We ran LDA+U on GdCuO₂ (P6₃/mmc, hexagonal) (-1% biaxial strain in the (0001) plane) and found that its magnetic moment per atom is 1.8 Bohr magnetons per atom. We ran PET-OMat-S (machine-learned potential) on La2SnTe (R-3m) and found that its mean atomic volume is 35 Å³ per atom. We ran PBEsol on MoPd₄ (R-3m, rhombohedral) (-0.75% biaxial strain in the (0001) plane) and found that its mean atomic volume is 14 Å³ per atom. We ran PBEsol on HfNi₂Si₂ (I4/mmm, tetragonal) (at 20 GPa) and found that its calculated band-gap energy is 0.0 eV. We ran PET-OMat-S (machine-learned potential) on ZnAu₂Al (P6₃/mmc, hexagonal) (remark: without LO-TO splitting) and found that its maximum zone-center phonon frequency (no LO-TO splitting) is 277 cm-1. In experiments on Ni3Mn (Pm-3m), the saturation moment per atom is 1.1 μB (Cu3Au type, 0 K, ordered). When L12 Ni₃Mn is calculated with MGGAC, the magnetic moment per atom is 1.4 Bohr magnetons per atom. When BaMg₅P₄ (P-3m1, trigonal) is calculated with r²SCAN, the calculated band-gap energy is 1.2 eV. When CdZn₃Se₃Te (Pmm2, orthorhombic) is calculated with Stillinger-Weber (force field), the K0 is 67 GPa. We ran PBEsol on Zr₃CN₂ (Cm, monoclinic) and found that its longitudinal acoustic velocity (polycrystalline average) is 7.045 km/s, its vt (polycrystal) is 3.630 km/s and its θD^el is 522.3 K. When ScHfV₂P₂ (I4mm, tetragonal) is calculated with HSE06, the single-crystal elastic constant C33 is 350.1 GPa, the single-crystal elastic constant C44 is 112.2 GPa, the Poisson's ratio (Hill) is 0.245, the longitudinal acoustic velocity (polycrystalline average) is 6.689 km/s, the vt (polycrystal) is 3.889 km/s and the θD^el is 521.5 K. When TaPd₂P₂ (P-3m1, trigonal) is calculated with AM05, the mean atomic volume is 15 Å³ per atom. When Cd₂HgS₂Te (Imm2, orthorhombic) (+1.5% biaxial strain in the (010) plane) is calculated with HSE06, the lowest ω_opt(Γ) (< 0 if imaginary) is 33.01 cm-1.